Computed values

| Crystal | Space group | Theory | Result |
|---|---|---|---|
| ScCrMn | I212121, No. 24 | r²SCAN | plasma energy 1.15 eV; root mean square (RMS) electron velocity on the Fermi surface 1.60 ×10⁵ m/s; ρλ 66.1 ×10⁻¹⁶ Ω m²; lowest free-carrier plasma energy 1.01 eV; largest intraband plasma frequency 1.35 eV; best-axis ρλ 54.6 ×10⁻¹⁶ Ω m² |
| LiAg2NbSe4 | P-42m, No. 111 | r²SCAN+rVV10 | atomic volume 28.7 Å3/atom |